## CaHf<sub>2</sub>N<sub>3</sub> (Immm, #71)
r2SCAN results
L* (CIELAB colour): 53
a* coordinate in CIELAB color space: 5
b* (CIELAB color): -4
C*<sub>ab</sub>: 6